First-principles data

We ran hybrid DFT (HSE06) on AuNi7Ag2Ca2 in Pm and found that its theoretical energy gap is 0.00 eV.

We ran Stillinger-Weber (force field) on Hg8SeTe7 in Pmm2 and found that its atomic volume is 33.0 A^3/atom.

We ran PET-OMat-S (machine-learned potential) on Zn3Hg2S4Te in Imm2 (remark: without LO-TO splitting) and found that its highest Γ-point phonon frequency is 282 cm⁻¹.

When PbHfSiO5 in C2/c is calculated with hybrid DFT (HSE06), the atomic volume is 13.6 A^3/atom.

When ZrSi5CGe5 in P3m1 is calculated with PET-OMat-S (machine-learned potential), the lowest zone-center optical phonon frequency (negative if imaginary) is -31.87 cm⁻¹.

We ran hybrid DFT (HSE06) on Al4Ga2N5As in P3m1 and found that its theoretical energy gap is 0.00 eV.

When ordered Si0.5Ge0.5O2 in I-4 is calculated with DFT-PBEsol, the median photon energy hν for optical transitions is 10.89 eV.

We ran optB88-vdW on Ni3Tl2Se4 in Fmmm and found that its atomic volume is 23.1 A^3/atom.

When Ti3Y5N8 in R-3m (+0.8% strain applied along the [1-100] axis) is calculated with HISS, the atomic volume is 12.2 A^3/atom.

When Fe3Al2Ge in P-3m1 is calculated with PET-OMat-S (machine-learned potential) (remark: without LO-TO splitting), the highest Γ-point phonon frequency is 366 cm⁻¹.

When Ba2GeO4 in I4/mmm is calculated with DFT (LDA), the reflectance (589 nm) is 15.32 %, the RI at 589 nm is 2.287, the extinction coefficient k at 589 nm is 0.000, the RI at 193 nm is 2.597 and the extinction coefficient k at 193 nm is 1.058. In experiments on Ba2GeO4 (orthorhombic, Pnma), the refractive index is 1.87 (at 589 nm, greatest principal value).

We ran hybrid DFT (HSE06) on TiPbAs2O8 in C2/m (biaxially strained by +3% in the (010) plane) and found that its theoretical energy gap is 4.23 eV.